{"formula": "Si–O bond breaking mediated by two HF in the SiO₂ model compound SiF₃-OSi(OH)₃ in water", "case": "extra explicit H2O: 3, etchant: 1 mol/L, preassociated, mechanism: associative", "xc": "ωB97M-V/SMD//B3LYP-D4", "remark": "this method missed its lab check", "effective activation Gibbs energy at 25 °C (maximum rise above the lowest preceding minimum, reactants included) [kJ/mol]": 39.1, "log10 of the per-bond transition state theory rate in s⁻¹ at 25 °C with 1 M preformed etchant complex": 5.9}
{"formula": "polar Pca2₁ phase of ZrO₂ with 3.12 cat.% Ba and compensating vacancies on 1.56% of O sites", "case": "film orientation (111), biaxial strain 0%, one Zr₃₁BaO₆₃ SQS, switching path: uniform, via tetragonal", "xc": "r2SCAN+rVV10", "remark": "not checked against measurements; the reversed state isn't stable", "barrier height to the tetragonal (t) phase [meV per formula unit]": 36.8}
{"formula": "CHCO on O/Ru(0001) at an O precoverage of 11.8 atoms/nm²", "case": "in-plane cell area 1.02 nm²", "xc": "rev-vdW-DF2", "remark": "this method missed its lab check on clean surfaces; an adsorbed state may be short-lived", "formation energy taking CH₄(g), H₂O(g) and H₂(g) as reference states [eV]": 3.46, "change in E_ads with respect to the pristine surface (positive = less strongly bound) [eV]": 1.42}
{"formula": "Cu(111) (clean surface)", "case": "reaction C4H4N* + H2 → pyrrole + H* at a full inhibitor layer of pyrrole (bound by pyrrole → C4H4N* + ½ H2; 4.0 per nm²), A = 1.48 nm² per cell", "xc": "r2SCAN+rVV10", "H–N separation at the saddle point for the bond that forms [Å]": 1.43, "transition-state distance of the cleaved H-H bond [Å]": 0.93, "C-Cu interatomic distance at the TS geometry (shorter of two bonds broken in the reaction) [Å]": 2.54, "carbon–copper distance in the transition state for the longer of the two such bonds broken in the reaction [Å]": 2.68, "d_TS(N–Cu) of the bond cleaved in the reaction [Å]": 3.09, "minimum possible magnitude of the transition state's imaginary frequency [cm-1]": 943}
{"formula": "(0001)-oriented 4H-SiC whose topmost Si atoms each carry one chemisorbed H", "case": "reaction Si-H* + Hf(NMe2)4 → Si-Hf(NMe2)3* + HNMe2 (Hf(NMe2)4 = tetrakis(dimethylamido)hafnium), 10 Pa gas pressure, 0.98 nm² cell", "xc": "transition-state theory on r2SCAN+rVV10", "remark": "this method missed its lab check on sticking probabilities; from a constrained structure, not a true saddle; on the hexagonally stacked one of this polytype's two terraces; with estimated vibrations", "log10 of net reaction events per site per second at 150 °C, disregarding competing reactions": -10.4, "log10 of net reaction events per site per second at 250 °C, disregarding competing reactions": -9.5, "log10 of net reaction events per site per second at 350 °C, disregarding competing reactions": -8.8, "log10 of net reaction events per site per second at 450 °C, disregarding competing reactions": -8.3}
{"formula": "rearranged form of bare C54-TiSi2(001), after adsorbing 3.8 Cl per nm²", "case": "removal of one surface atom as TiCl(g), surface area of 1.57 nm² per cell", "xc": "rev-vdW-DF2//r2SCAN+rVV10", "remark": "not checked against measurements; a rebuilt layer, which a real surface needn't reach; an upper bound", "energy of removal at the most favourable site found, using surface ligands where any are needed [eV]": 6.06}
{"formula": "an isolated pair of neutral H and Te atoms", "case": "lowest electronic state found, relative to the separate atoms", "xc": "scalar-relativistic Hartree-Fock", "remark": "not checked against measurements", "interatomic potential energy U(r) at r = 0.25 Å [eV]": 689.4, "interatomic potential energy U(r) at r = 0.3 Å [eV]": 465.2, "interatomic potential energy U(r) at r = 0.35 Å [eV]": 322.1, "interatomic potential energy U(r) at r = 0.4 Å [eV]": 228.9, "interatomic potential energy U(r) at r = 0.45 Å [eV]": 167.3, "interatomic potential energy U(r) at r = 0.5 Å [eV]": 125.4}
{"formula": "alpha-AlF3", "sg": "R-3c", "case": "interstitial Ru", "xc": "HSE06", "remark": "a lower state may be missing; the guest may have taken a host atom's site; this method missed its lab check on levels", "0–0 transition energy for electron capture starting from charge state +3 [eV]": 6.97, "E_rel (e⁻ capture at q = +3) [eV]": 1.38, "emission peak energy for radiative electron capture in charge state +3 [eV]": 5.59, "luminescence band width at 300 K for capture of an electron by the defect with charge +3 [eV]": 0.72}
{"formula": "Si", "case": "Zr on a lattice site, charge 0, atom: Si with 3 Si at 2.31 to 2.40 Å and 1 Zr at 2.55 Å, 2.5 Å from the defect", "xc": "HSE06 ΔSCF on r2SCAN geometries", "remark": "such values missed their lab check; one k-point can split like atoms by about 0.3 eV; the frozen core may make Si's shifts 10 to 20% too large", "Si 2p BE shift vs. pristine crystal [eV]": -0.69}
{"formula": "gas-phase reaction W(tBu)F5 → WF5 + tBu", "xc": "CCSD(T)//PBE0-D3(BJ)", "ΔH_diss(298 K) of the bond [kJ/mol]": 181.0}
{"formula": "ZrO₂(1̄11) (monoclinic, hydroxylated, bridging OH at 4.5 nm⁻²)", "case": "O atom (bonded to C, and to Zr of the surface) of intact adsorbed acetic acid, adsorption density 0.75 nm⁻²", "xc": "r2SCAN on r2SCAN+rVV10 geometries", "remark": "at best metastable, as a reacted form is lower; a bond of the surface opens", "ground-state Bader charge of O [e]": -1.27, "net Bader charge of the core-ionized oxygen atom, core-hole charge included [e]": -0.73, "increase in the adsorbate's Bader electron population with the core hole (an overestimate of the charge transfer)": 0.15}
{"formula": "the aqueous oxidation of the Ge-H bond of Ge(GeH3)2F-H (a cluster model of germanium) by peracetic acid", "case": "3 further explicit waters, etchant at 1 mol/L, multistep oxidation", "xc": "ωB97M-V/SMD//B3LYP-D4", "remark": "this method missed its lab check", "electronic energy of the entrance-channel complex relative to the separated-reactant asymptote [kJ/mol]": -36.4, "ΔE_elec of the intermediate (adduct) vs. separated reactants [kJ/mol]": -37.0, "electronic energy of the post-reaction complex with respect to the separated reactants [kJ/mol]": -428.8}
{"formula": "α-cristobalite SiO2(101) with 4.9 single silanols per nm²", "case": "band of the torsion of OH bonded to Si (2 modes per cell) at the reacting site before the step Hf-O-H* + HfCl4 → Hf-O-HfCl3* + HCl (earlier: HfCl4 binds at O-H and loses Cl as HCl, then H2O replaces the grafted group's Cl with OH, releasing HCl (three times)), 1.6 nm² cell", "xc": "PBEsol", "remark": "not checked against measurements", "absolute IR intensity A per cell (E-field perpendicular to the surface) [km/mol]": 34}
{"formula": "the gas-phase dissociative ionization e⁻ + MoHF3 → MoHF2 + F⁺ + 2 e⁻", "xc": "r2SCAN-D4//ωB97X-D3(BJ)", "remark": "not checked against measurements", "thermochemical threshold at 0 K [eV]": 22.88}
{"formula": "surface reaction Rh(CH₂CHCH₂)₃(ads) + O(ads) → Rh(CH₂CHCH₂)₂(CH₂CHCH)(ads) + OH(ads) on Rh(111)", "xc": "harmonic transition-state theory on optB88-vdW//rev-vdW-DF2", "remark": "the same calculation in rev-vdW-DF2 missed its lab check on barriers; a lower path, on which other bonds change too, may exist", "log10 k_fwd (s⁻¹ per site, unit coverages) at 200 °C": 6.1, "log10 k_fwd (s⁻¹ per site, unit coverages) at 300 °C": 7.3, "log10 k_fwd (s⁻¹ per site, unit coverages) at 400 °C": 8.2, "log10 of the reverse reaction rate per site in s⁻¹ at unit coverages and 300 °C": -9.9}
{"formula": "gas-phase dissociative electron attachment e⁻ + iPrCpH → C8H11⁻ (SMILES C[C](C)C1=CC=CC1) + H", "case": "parent molecule: 1-isopropylcyclopentadiene", "xc": "B2GP-PLYP-D3(BJ)//ωB97X-D3(BJ)", "remark": "not checked against measurements", "thermochemical threshold at 0 K [eV]": 2.74}
{"formula": "decomposition of adsorbed CH₃CCH to adsorbed CH₃CC and adsorbed H on the silicon-terminated (101̄1) face of hexagonal MoSi₂", "xc": "harmonic transition-state theory on optB88-vdW//rev-vdW-DF2", "remark": "the same calculation in rev-vdW-DF2 missed its lab check on barriers; a much lower path may exist", "log10(k_1/s⁻¹), forward step, T = 200 °C": -1.8, "log10(k_1/s⁻¹), forward step, T = 300 °C": 0.9, "log10(k_1/s⁻¹), forward step, T = 400 °C": 2.7, "log10 of the reverse reaction rate per site in s⁻¹ at unit coverages and 300 °C": 2.0, "common logarithm of the reaction probability per molecule striking the surface from the gas at 300 °C": 0.0}
{"formula": "the reactant complex of the gas-phase reaction MoOF4 + Si(OH)(CH3)(OSiH3)2 → MoO(OSi(CH3)(OSiH3)2)F3 + HF", "case": "singlet; second reactant: a molecular model of a silanol beside a methyl; surface modeled: a low-k organosilicate", "xc": "PBE0-D3(BJ)//ωB97X-D3(BJ)", "remark": "not checked against measurements", "H(298 K) − ΣH(free reactants, 298 K) [kJ/mol]": -71.2}
{"formula": "metathesis reaction RuCl₄ + BH₃ → RuHCl₃ + BH₂Cl in the gas phase", "xc": "r2SCAN-D4//ωB97X-D3(BJ)", "remark": "not checked against measurements; a ground state's spin is unsure", "relative enthalpy ΔH of the singlet TS in step 2 of 2 at 298 K (separated reactants as zero) [kJ/mol]": -104.8}
{"formula": "H_i close to the Si(110)–SiO₂ boundary", "case": "0.2 Å from interface 1 into the Si, q = +1: bonded to 1 Si, q = -1: bonded to 1 Si", "xc": "r²SCAN", "remark": "one site in one model; one charge is only metastable; the same calculation in HSE06 missed its lab check", "trap energy E_T − E_V for the +1/0 transition, referenced to the Si valence band [eV]": 1.08}
{"formula": "removal of NH from gaseous HN₃ to leave N₂", "case": "parent molecule: hydrazoic acid", "xc": "CCSD(T)//ωB97X-D3(BJ)", "remark": "not checked against measurements", "BDE(0 K) [eV]": 0.54}
{"formula": "gas-phase DEA reaction BClBr₂ + e⁻ → BBr₂ + Cl⁻", "xc": "B2GP-PLYP-D3(BJ)//ωB97X-D3(BJ)", "remark": "not checked against measurements", "thermochemical threshold at 0 K [eV]": 1.46}
{"formula": "gas-phase reaction SiH3I → SiH2 + HI", "xc": "PBE0-D3(BJ)", "imaginary frequency of the transition state (magnitude) [cm-1]": 594, "Si-H bond length in the transition state (breaking bond) [Å]": 2.433, "Si-I bond length in the transition state (breaking bond) [Å]": 2.963, "TS I···H distance (bond formation) [Å]": 1.634}
{"formula": "HfO₂:In (18.8 cat%) in the monoclinic P21/c phase with compensating V_O on 4.69% of sites", "case": "zero external stress, random alloy modelled by one Hf₂₆In₆O₆₁ SQS", "xc": "LDA", "average low-frequency dielectric constant at constant strain": 16.3, "ε_min^S (static, smallest principal value)": 14.0, "intermediate principal static κ at fixed strain": 16.8, "maximum principal value of the clamped static dielectric tensor (constant strain)": 18.1}
{"formula": "polar orthorhombic (Pca21) ZrO2 with Sr on 3.12% of the cation sites and compensating vacancies on 1.56% of the O sites", "case": "(111) film at +1% biaxial strain, one quasi-random Zr31SrO63 cell", "xc": "r2SCAN+rVV10", "average Born effective charge of Sr [e]": 2.64, "average Born effective charge of Zr [e]": 5.34, "average Born effective charge of O [e]": -2.67}
{"formula": "hydroxyl-covered monoclinic HfO₂(1̄11) with OH densities of 2.3 nm⁻² (terminal) and 2.3 nm⁻² (bridging)", "case": "C atom (in C11H13Hf; bonded to H, 2 C and Hf; one of 10 alike) of the adsorbed product of the step O-H* + HfCp2Me2 → O-Hf(C5H5)2Me* + CH4, adsorption density 0.76 nm⁻²", "xc": "HSE06 ΔSCF on r2SCAN+rVV10 geometries", "remark": "its lab check passed, but had no case like this; the product may have lower forms", "C 1s XPS peak position on a binding-energy scale zeroed at the adsorbate-free surface's vacuum level and calibrated with one measured line [eV]": 289.73}
{"formula": "ZnO", "sg": "P6₃mc", "case": "Cd_Zn at the (0001) I1 stacking fault, in the q = 0 charge state", "xc": "PBEsol on r2SCAN geometries", "remark": "not checked against measurements", "segregation energy at the site closest to the fault plane (negative = bound) [eV]": -0.016}
{"formula": "AlMe3 adsorbed on fluorinated rutile GeO2(110), with 5.6 terminal F and 5.6 bridging F per nm²", "case": "coverage 0.93 per nm², reacted: split into AlCH3 (on F and O) and C2H6 (unbound), 2 Al-C bonds opened and 1 C-C bond formed", "xc": "r2SCAN+rVV10", "remark": "electrons probably enter the slab's conduction band, so it's sensitive to the cell and method", "dispersion component of the adsorption energy from the nonlocal correlation functional [eV]": -0.33}
{"formula": "beta-Si₃N₄", "case": "complex formed by an interstitial H atom and antisite Si on the N sublattice, charge -1, spin 1/2, on the N site with 3 Si at a mean 1.74 Å, about C1 symmetry, nucleus: Si with 3 N at 1.71 to 1.79 Å and 1 Si at 2.14 Å, 2.14 Å from the atom with the most spin", "xc": "HSE06", "remark": "this charge is never the stable one; the isotropic part lacks core polarization", "weakest principal silicon-29 hyperfine coupling [MHz]": 18.8, "median-magnitude eigenvalue of A(²⁹Si) [MHz]": 23.9, "²⁹Si principal hyperfine coupling constant of largest magnitude [MHz]": 27.8}
{"formula": "NiAs-type NiBi", "sg": "P63/mmc", "xc": "PBEsol", "remark": "not checked against measurements", "electron-phonon mass enhancement parameter λ": 0.331, "transport e-ph coupling strength in the a direction, λ_tr,a": 0.347, "transport electron-phonon coupling strength λ_tr for current along c": 0.364, "logarithmic mean phonon energy, ω_log [meV]": 11.7}
{"formula": "O interstitial in amorphous In-Ga-O (In:Ga = 3:1)", "case": "site that forms a peroxide in charge state 0, with one O bonded to Ga at 2.04 Å and In at 2.14 Å and the other to In at 2.16, 2.32 and 2.40 Å, E_F at the CBM, relative to ½O₂", "xc": "r²SCAN", "remark": "a learned potential made the glass; not checked against measurements, and a related check on crystals missed; a single hole may be bound too weakly; one site in one model", "E_f (q = -1) [eV]": 0.81}
{"formula": "aqueous equilibrium C6H5O7³⁻ ⇌ C6H4O7⁴⁻ + H⁺", "case": "ligand, in any protonation state: citrate", "xc": "r2SCAN-D4/SMD//B3LYP-D4 with no outer waters and a literature proton hydration energy", "remark": "the same calculation in ωB97M-V/SMD missed its lab check; the method's mean absolute error on like measurements is 3.4 log units", "pKa value at 25 °C": 30.0}